Simulation summary

atomic Cl adsorbed on Si(111), with one Cl on each top Si atom, adsorbate surface density 0.87 × 10¹⁸ m⁻² | ωB97M-V//r²SCAN+rVV10 (remark: not checked against measurements; a bond of the surface opens) | binding energy to the surface (negative if bound) -0.26 eV | energy of adsorption from half an isolated Cl$_{2}$ molecule 0.99 eV
ZrCp(NMe2)3 adsorbed on dried amorphous SiO2, with strained, exposed Si and 1.4 free OH per nm², molecular adsorption, coverage 0.69 nm⁻² | RPBE-D3//r²SCAN+rVV10 (remark: the same calculation in r2SCAN+rVV10 missed its lab check; partly dissociated, with a bond stretched by over 18%; one small patch, and a learned potential made the glass; the surface is metastable, as it has a lower form; at best metastable, as a reacted form is lower in r2SCAN+rVV10) | binding energy to the surface (negative if bound) -3.00 eV
SiBr$_{3}$I on Si-terminated Mo$_{3}$Si(110) | r²SCAN+rVV10//rev-vdW-DF2 (remark: the same calculation in rev-vdW-DF2 missed its lab check) | ΔE$_{ads}$ (negative for stable adsorption) -0.87 eV | ΔE$_{f}$ [HBr(g)/SiH$_{4}$(g)/HI(g)/H$_{2}$(g) reference] -3.90 eV
Ru(PhEt)(chd) adsorbed on Ru(0001), PhEt: ethylbenzene, chd: 1,3-cyclohexadiene | r²SCAN+rVV10//rev-vdW-DF2 (remark: the same calculation in rev-vdW-DF2 missed its lab check) | ΔE$_{ads}$ (negative for stable adsorption) -2.39 eV | formation energy relative to Ru(s), CH$_{4}$(g) and H$_{2}$(g) 14.28 eV
MoCl5 adsorbed on Mo(110) | optB88-vdW//rev-vdW-DF2 (remark: the same calculation in rev-vdW-DF2 missed its lab check; some starts fell apart, so it may be short-lived) | ΔE$_{ads}$ (negative for stable adsorption) -6.17 eV | formation energy relative to Mo(s), HCl(g) and H$_{2}$(g) -7.20 eV
HNEt2 adsorbed on hydroxylated α-Al2O3(0001), with 15.3 bridging OH per nm², molecular adsorption, coverage 0.73 nm⁻² | ωB97M-V//r²SCAN+rVV10 (remark: not checked against measurements) | binding energy to the surface (negative if bound) -0.76 eV
NO on hydroxyl-covered rutile SnO$_{2}$ (110) with μ1-OH and bridging OH densities of 4.7 and 4.7 nm⁻², respectively, molecular adsorption, coverage 0.78 nm⁻² | HSE06-D3//r²SCAN+rVV10 (remark: not checked against measurements; the gap nearly closes, so it's sensitive to the cell and method; depends on the slab's thickness) | binding energy to the surface (negative if bound) -0.18 eV
HfF$_{4}$ adsorbed on the hydroxylated anatase TiO$_{2}$ (001) surface (4.7 terminal OH nm⁻²), molecular adsorption, coverage 0.78 nm⁻² | ωB97M-V//r²SCAN+rVV10 (remark: not checked against measurements; the real surface's reconstruction is left out) | binding energy to the surface (negative if bound) -2.58 eV